DFT results

When NbPt3 intermetallic in #139 (biaxially strained by +1.2% in the (001) plane) is calculated with CHGNet 0.3.0 (machine-learned potential), the strain-induced change in total energy is 1.113 meV/atom and the ⟨σ∥⟩ (tension positive) is 0.943 GPa.

We ran r²SCAN+rVV10 on Ru2GeSi in P21 (-1.2% biaxial strain in the (010) plane) and found that its strain-induced change in total energy is 3.606 meV/atom and its ⟨σ∥⟩ (tension positive) is -3.571 GPa.

We ran MACE-MPA-0 (machine-learned potential) on EuFCl in #129 (uniaxial strain ε = +1% along [001]) and found that its strain-induced change in total energy is 0.321 meV/atom and its axial stress under uniaxial loading (tensile positive) is 0.519 GPa.

When Hg4Se3Te in R3m (-1% biaxial strain in the (0001) plane) is calculated with OFR2, the strain-induced change in total energy is 1.600 meV/atom and the ⟨σ∥⟩ (tension positive) is -0.778 GPa.

We ran rev-vdW-DF2 on Sn2PtS6 (tin platinum sulfide) in #12 (biaxially strained by -1.5% in the (001) plane) and found that its strain-induced change in total energy is 2.925 meV/atom and its ⟨σ∥⟩ (tension positive) is -1.352 GPa.

When Ag4Al3 intermetallic in #107 (biaxially strained by +2.4% in the (001) plane) is calculated with EAM (force field), the strain-induced change in total energy is 4.611 meV/atom and the ⟨σ∥⟩ (tension positive) is 1.653 GPa.

When Ta5Mn4Ni intermetallic in #123 (biaxially strained by +3% in the (001) plane) is calculated with GAM, the strain-induced change in total energy is 30.37 meV/atom and the ⟨σ∥⟩ (tension positive) is 11.32 GPa.

When Fe5Co5PtNi intermetallic in #44 ((001)-plane biaxial strain: +1%, cell clamped out of plane) is calculated with GGA-PBEsol (remark: doubtful), the strain-induced change in total energy is 2.843 meV/atom.

We ran MACE-MPA-0 (machine-learned potential) on V2NiRh intermetallic in #63 (+3% uniaxial deformation along [100], cell otherwise fixed) and found that its strain-induced change in total energy is 7.578 meV/atom and its axial stress under uniaxial loading (tensile positive) is 6.058 GPa.

We ran GGA-PBEsol on CsBi4Te6 (cesium bismuth telluride) in #12 (biaxially strained by -1% in the (100) plane) and found that its strain-induced change in total energy is 1.731 meV/atom and its ⟨σ∥⟩ (tension positive) is -0.755 GPa.

When Mn2PdNiSb2 (manganese palladium nickel antimonide) in #160 ((0001)-plane biaxial strain: +2%, cell clamped out of plane) is calculated with MACE-MPA-0 (machine-learned potential), the strain-induced change in total energy is 9.668 meV/atom and the ⟨σ∥⟩ (tension positive) is 3.934 GPa.

When monoclinic BaBiO3 in #12 (uniaxial strain ε = +4.5% along [001]) is calculated with MACE-MPA-0 (machine-learned potential), the strain-induced change in total energy is 14.38 meV/atom and the axial stress under uniaxial loading (tensile positive) is 6.181 GPa.

When CuCoSnSe4 (copper cobalt tin selenide) in #74 (biaxially strained by +1% in the (001) plane) is calculated with r²SCAN, the strain-induced change in total energy is 1.493 meV/atom and the ⟨σ∥⟩ (tension positive) is 1.131 GPa.

We ran PET-MAD-S 1.6 (machine-learned potential) on Ti3MoC3N in R3m (-0.75% biaxial strain in the (10-10) plane) and found that its strain-induced change in total energy is 1.834 meV/atom and its ⟨σ∥⟩ (tension positive) is -3.859 GPa.

When BaSi2 in P4332 (+1.5% biaxial strain in the (001) plane, other dimensions held) is calculated with r²SCAN, the strain-induced change in total energy is 4.387 meV/atom and the ⟨σ∥⟩ (tension positive) is 1.863 GPa.

When Ge3Sn2SeTe4 in #44 (biaxially strained by +2% in the (001) plane) is calculated with SOGGA, the strain-induced change in total energy is 7.091 meV/atom and the ⟨σ∥⟩ (tension positive) is 2.111 GPa.